First-principles data

At the HSE06 on r²SCAN geometries level, an O atom (bonded to 4 In; 1.79 Å from the defect) at an O vacancy (charge +2; the missing O was bonded to 2 In and 2 Zn; nearest metals In at 2.0 Å, Zn at 2.4 Å, In at 2.7 Å, Zn at 2.8 Å and In at 3.4 Å) in In-Ga-Zn oxide (amorphous, 4:1:1 metal atomic ratio) (remark: such values missed their lab check; a learned potential made the glass; includes a lasting rearrangement of the glass) shows a quadrupole coupling C_Q of ¹⁷O of 4.06 MHz.
According to DFT (r2SCAN), an O atom (bonded to 2 In and 2 Zn at 2.06 to 2.41 Å) in amorphous In-Zn mixed oxide with a molar In-to-Zn ratio of 1:1 (sample 1, generated by quenching, no defect introduced) (remark: such values missed their lab check; a learned potential made the glass) has a quadrupole coupling C_Q of ¹⁷O of -1.41 MHz and a field-gradient asymmetry η of 0.39.
According to r²SCAN with semicore states, an O atom (bonded to 2 In and 2 Zn at 1.96 to 2.26 Å) in In-Ga-Zn oxide (amorphous, 3:1:2 metal atomic ratio) (sample 4, generated by quenching, no defect introduced) (remark: such values missed their lab check; a learned potential made the glass) has a quadrupole coupling C_Q of ¹⁷O of -2.69 MHz.
According to DFT (r2SCAN), an O atom (bonded to 2 In and 2 Zn; 3.33 Å from the defect) at interstitial H (charge +1; as a hydroxyl; nearest metals Zn at 2.5 Å, Zn at 2.5 Å, Zn at 2.5 Å, Zn at 2.6 Å and Zn at 2.7 Å) in amorphous In-Zn mixed oxide with a molar In-to-Zn ratio of 1:3 (remark: such values missed their lab check; a learned potential made the glass) has a quadrupole coupling C_Q of ¹⁷O of 0.81 MHz and a field-gradient asymmetry η of 0.89.
At the HSE06 on r²SCAN geometries level, an O atom (bonded to 2 In and 1 Ga at 1.83 to 2.09 Å) in amorphous In-Ga mixed oxide with a molar In-to-Ga ratio of 1:2 (sample 2, generated by quenching, no defect introduced) (remark: such values missed their lab check; a learned potential made the glass) shows a quadrupole coupling C_Q of ¹⁷O of 4.57 MHz.
According to LAK on r²SCAN geometries, an O atom (bonded to 1 In, 1 Ga and 2 Zn; 3.97 Å from the defect) at interstitial H (charge -1; as a hydroxyl; nearest metals Zn at 2.3 Å, Ga at 2.4 Å, Zn at 2.6 Å, Ga at 2.7 Å and Zn at 2.7 Å) in amorphous form of InGaZnO4 (remark: such values missed their lab check; a learned potential made the glass; the structure isn't a minimum in HSE06; it may ionize in a larger cell; metals trap two of the electrons, and in HSE06 such forms are almost never as stable as charge +1; includes a lasting rearrangement of the glass; the sign means little, as η is near 1) has a quadrupole coupling C_Q of ¹⁷O of -2.27 MHz.
At the DFT (r2SCAN) level, an O atom (bonded to 2 Ga and 1 Zn; 1.46 Å from the defect) at interstitial H (charge +1; as a hydroxyl; nearest metals Ga at 2.3 Å, Zn at 2.3 Å, Ga at 2.4 Å, Ga at 2.6 Å and Zn at 2.8 Å) in amorphous Ga-Zn mixed oxide with a molar Ga-to-Zn ratio of 1:1 (remark: such values missed their lab check; a learned potential made the glass) shows a quadrupole coupling C_Q of ¹⁷O of -3.62 MHz and a field-gradient asymmetry η of 0.60.
According to LAK on r²SCAN geometries, an O atom (bonded to 4 In at 2.05 to 2.28 Å) in In-Ga-Zn oxide (amorphous, 1:2:1 metal atomic ratio) (sample 3, generated by quenching, no defect introduced) (remark: such values missed their lab check; a learned potential made the glass) has a quadrupole coupling C_Q of ¹⁷O of 1.78 MHz.
According to r²SCAN with semicore states, an O atom (bonded to 1 In and 3 Zn at 1.98 to 2.21 Å) in In-Ga-Zn oxide (amorphous, 5:1:6 metal atomic ratio) (sample 1, generated by quenching, no defect introduced) (remark: such values missed their lab check; a learned potential made the glass) has a quadrupole coupling C_Q of ¹⁷O of 3.36 MHz.
According to HSE06 on r²SCAN geometries, an O atom (bonded to 4 Zn; 3.66 Å from the defect) at an O vacancy (charge +2; the missing O was bonded to 1 Ga and 3 Zn; nearest metals Zn at 2.2 Å, Zn at 2.4 Å, Ga at 2.4 Å, Zn at 2.6 Å and Ga at 3.1 Å) in In-Ga-Zn oxide (amorphous, 1:1:4 metal atomic ratio) (remark: such values missed their lab check; a learned potential made the glass) has a quadrupole coupling C_Q of ¹⁷O of 3.02 MHz.
At the LAK on r²SCAN geometries level, an O atom (bonded to 2 In and 1 Ga; to 2 In, 1 Ga and 1 Zn without the defect; 2.97 Å from the defect) at interstitial H (charge -1; as H on metal; nearest metals Ga at 1.7 Å, In at 1.9 Å, In at 3.0 Å, Ga at 3.0 Å and In at 3.2 Å) in In-Ga-Zn oxide (amorphous, 2:1:2 metal atomic ratio) (remark: such values missed their lab check; a learned potential made the glass; usually not the lowest form at this charge) shows a quadrupole coupling C_Q of ¹⁷O of 2.32 MHz.
At the r²SCAN with semicore states level, an O atom (bonded to 4 Zn at 1.91 to 2.13 Å) in amorphous In-Zn mixed oxide with a molar In-to-Zn ratio of 1:5 (sample 2, generated by quenching, no defect introduced) (remark: such values missed their lab check; a learned potential made the glass) shows a quadrupole coupling C_Q of ¹⁷O of 2.86 MHz.
According to HSE06 on r²SCAN geometries, an O atom (bonded to 4 In at 2.16 to 2.32 Å) in amorphous In-Ga-Zn oxide (In:Ga:Zn = 10:1:1) (defect-free, quenched sample 2) (remark: such values missed their lab check; a learned potential made the glass) has a quadrupole coupling C_Q of ¹⁷O of 2.78 MHz.
According to DFT (r2SCAN), an O atom (bonded to 1 Ga and 3 Zn; 2.88 Å from the defect) at an O vacancy holding one H (charge +1; as H on metal; the missing O was bonded to 1 Ga and 2 Zn; nearest metals Ga at 1.8 Å, Zn at 1.9 Å, Zn at 2.3 Å, Zn at 2.6 Å and Ga at 3.3 Å) in In-Ga-Zn oxide (amorphous, 1:3:6 metal atomic ratio) (remark: such values missed their lab check; a learned potential made the glass) has a quadrupole coupling C_Q of ¹⁷O of -2.23 MHz and a field-gradient asymmetry η of 0.75.
According to DFT (r2SCAN), an O atom (bonded to 2 In and 1 Ga; 3.19 Å from the defect) at interstitial H (charge -1; as H on metal; nearest metals Ga at 1.7 Å, In at 2.0 Å, Ga at 3.3 Å, In at 3.3 Å and In at 3.4 Å) in amorphous In-Ga mixed oxide with a molar In-to-Ga ratio of 1:1 (remark: such values missed their lab check; a learned potential made the glass; usually not the lowest form at this charge) has a quadrupole coupling C_Q of ¹⁷O of 4.46 MHz and a field-gradient asymmetry η of 0.73.
At the HSE06 on r²SCAN geometries level, an O atom (neighbours In at 2.08 Å (which has 6 O), In at 2.10 Å (5 O), In at 2.23 Å (3 O); 2.43 Å from the defect) at an O vacancy holding one H (charge -1; as H on metal; the missing O was bonded to 3 In; nearest metals In at 1.5 Å, In at 2.1 Å, In at 2.4 Å, Zn at 2.4 Å and In at 3.6 Å) in amorphous In-Zn oxide (In:Zn = 2:1) (remark: such values missed their lab check; a learned potential made the glass; it may ionize in a larger cell; metals trap two of the electrons, and in HSE06 such forms are almost never as stable as charge +1; includes a lasting rearrangement of the glass) shows a quadrupole coupling C_Q of ¹⁷O of 5.57 MHz and a field-gradient asymmetry η of 0.28.
According to DFT (r2SCAN), an O atom (bonded to 2 Ga and 1 Zn at 1.86 to 1.92 Å) in amorphous Ga-Zn oxide (Ga:Zn = 5:1) (defect-free, quenched sample 2) (remark: such values missed their lab check; a learned potential made the glass) has a quadrupole coupling C_Q of ¹⁷O of 4.85 MHz and a field-gradient asymmetry η of 0.44.
At the HSE06 on r²SCAN geometries level, an O atom (bonded to 4 In; to 3 In without the defect; 2.98 Å from the defect) at an O vacancy holding two H (charge +2; as one H on metal and a hydroxyl; the missing O was bonded to 3 In; nearest metals In at 1.9 Å, In at 2.1 Å, In at 2.3 Å, In at 3.1 Å and Ga at 3.3 Å) in amorphous In-Ga-Zn oxide (In:Ga:Zn = 2:1:1) (remark: such values missed their lab check; a learned potential made the glass) shows a quadrupole coupling C_Q of ¹⁷O of 3.71 MHz.
According to LAK on r²SCAN geometries, an O atom (bonded to 3 Ga; 3.24 Å from the defect) at interstitial H (charge -1; as H on metal; nearest metals Ga at 1.6 Å, Zn at 2.5 Å, Ga at 2.7 Å, In at 2.9 Å and In at 3.3 Å) in In-Ga-Zn oxide (amorphous, 1:4:1 metal atomic ratio) (remark: such values missed their lab check; a learned potential made the glass; usually not the lowest form at this charge) has a quadrupole coupling C_Q of ¹⁷O of 6.19 MHz.
According to HSE06 on r²SCAN geometries, an O atom (bonded to 2 In and 1 Ga; 3.49 Å from the defect) at an O vacancy holding one H (charge -1; as H on metal; the missing O was bonded to 2 In and 1 Ga; nearest metals In at 1.4 Å, In at 1.9 Å, Ga at 2.2 Å, In at 3.4 Å and In at 3.4 Å) in amorphous In-Ga mixed oxide with a molar In-to-Ga ratio of 2:1 (remark: such values missed their lab check; a learned potential made the glass; metals trap two of the electrons, and in HSE06 such forms are almost never as stable as charge +1) has a quadrupole coupling C_Q of ¹⁷O of 6.13 MHz.
According to DFT (r2SCAN), an O atom (bonded to 2 In, 1 Ga and 1 Zn; 3.21 Å from the defect) at an O vacancy holding one H (charge -1; as H on metal; the missing O was bonded to 3 In; nearest metals In at 1.4 Å, In at 2.1 Å, In at 2.3 Å, Zn at 2.9 Å and Zn at 3.3 Å) in In-Ga-Zn oxide (amorphous, 4:2:3 metal atomic ratio) (remark: such values missed their lab check; a learned potential made the glass; it may ionize in a larger cell; metals trap two of the electrons, and in HSE06 such forms are almost never as stable as charge +1) has a quadrupole coupling C_Q of ¹⁷O of 2.53 MHz and a field-gradient asymmetry η of 0.78.
According to r²SCAN with semicore states, an O atom (bonded to 3 In at 2.04 to 2.06 Å) in amorphous In2O3 (defect-free, quenched sample 3) (remark: such values missed their lab check; a learned potential made the glass) has a quadrupole coupling C_Q of ¹⁷O of 4.89 MHz.
At the LAK on r²SCAN geometries level, an O atom (bonded to 3 Ga; 3.01 Å from the defect) at interstitial H (charge +1; as a hydroxyl; nearest metals Ga at 2.3 Å, Ga at 2.6 Å, Ga at 2.7 Å, Ga at 2.8 Å and Ga at 2.9 Å) in amorphous form of Ga2O3 (remark: such values missed their lab check; a learned potential made the glass; includes a lasting rearrangement of the glass) shows a quadrupole coupling C_Q of ¹⁷O of 5.76 MHz.
According to DFT (r2SCAN), an O atom (bonded to 4 Zn at 1.91 to 2.05 Å) in amorphous Ga-Zn mixed oxide with a molar Ga-to-Zn ratio of 1:5 (sample 1, generated by quenching, no defect introduced) (remark: such values missed their lab check; a learned potential made the glass) has a quadrupole coupling C_Q of ¹⁷O of 1.85 MHz and a field-gradient asymmetry η of 0.47.
At the LAK on r²SCAN geometries level, an O atom (bonded to 4 In; 3.11 Å from the defect) at an O vacancy (charge +2; the missing O was bonded to 3 In and 1 Zn; nearest metals Zn at 2.5 Å, In at 2.6 Å, In at 2.7 Å, In at 2.7 Å and In at 3.0 Å) in amorphous In-Zn mixed oxide with a molar In-to-Zn ratio of 5:1 (remark: such values missed their lab check; a learned potential made the glass) shows a quadrupole coupling C_Q of ¹⁷O of 1.30 MHz.
At the HSE06 on r²SCAN geometries level, an O atom (bonded to 1 Ga and 3 Zn at 1.90 to 2.03 Å) in In-Ga-Zn oxide (amorphous, 1:1:2 metal atomic ratio) (sample 3, generated by quenching, no defect introduced) (remark: such values missed their lab check; a learned potential made the glass) shows a quadrupole coupling C_Q of ¹⁷O of -1.24 MHz.
At the DFT (r2SCAN) level, an O atom (bonded to 2 In, 1 Ga and 1 Zn; 2.64 Å from the defect) at an O vacancy holding one H (charge +1; as H on metal; the missing O was bonded to 2 In and 1 Zn; nearest metals In at 1.9 Å, Zn at 2.3 Å, In at 2.6 Å, Ga at 2.9 Å and Ga at 3.3 Å) in In-Ga-Zn oxide (amorphous, 3:2:1 metal atomic ratio) (remark: such values missed their lab check; a learned potential made the glass; includes a lasting rearrangement of the glass) shows a quadrupole coupling C_Q of ¹⁷O of -3.64 MHz and a field-gradient asymmetry η of 0.67.
According to HSE06 on r²SCAN geometries, an O atom (bonded to 2 In and 2 Zn; 3.26 Å from the defect) at an O vacancy (charge +2; the missing O was bonded to 2 In and 2 Zn; nearest metals Zn at 2.3 Å, In at 2.6 Å, Zn at 2.8 Å, In at 2.8 Å and Ga at 3.1 Å) in amorphous In-Ga-Zn oxide (In:Ga:Zn = 5:1:3) (remark: such values missed their lab check; a learned potential made the glass; includes a lasting rearrangement of the glass) has a quadrupole coupling C_Q of ¹⁷O of 3.34 MHz.
According to DFT (r2SCAN), an O atom (bonded to 1 Ga and 2 Zn; 3.36 Å from the defect) at an O vacancy (charge +2; the missing O was bonded to 1 Ga and 2 Zn; nearest metals Zn at 2.5 Å, Zn at 2.5 Å, Ga at 2.9 Å, Ga at 3.1 Å and Ga at 3.4 Å) in amorphous Ga-Zn mixed oxide with a molar Ga-to-Zn ratio of 1:2 (remark: such values missed their lab check; a learned potential made the glass; includes a lasting rearrangement of the glass) has a quadrupole coupling C_Q of ¹⁷O of 5.06 MHz and a field-gradient asymmetry η of 0.12.
At the DFT (r2SCAN) level, an O atom (bonded to 2 In and 2 Ga at 1.91 to 2.37 Å) in amorphous In-Ga oxide (In:Ga = 3:1) (defect-free, quenched sample 3) (remark: such values missed their lab check; a learned potential made the glass) shows a quadrupole coupling C_Q of ¹⁷O of 3.28 MHz and a field-gradient asymmetry η of 0.36.
At the DFT (r2SCAN) level, an O atom (bonded to 2 Ga and 1 Zn; 3.31 Å from the defect) at an O vacancy holding one H (charge +1; as H on metal; the missing O was bonded to 3 Ga; nearest metals Ga at 1.8 Å, Ga at 2.0 Å, Ga at 2.3 Å, Ga at 3.3 Å and Zn at 3.4 Å) in amorphous Ga-Zn mixed oxide with a molar Ga-to-Zn ratio of 2:1 (remark: such values missed their lab check; a learned potential made the glass) shows a quadrupole coupling C_Q of ¹⁷O of 5.19 MHz and a field-gradient asymmetry η of 0.43.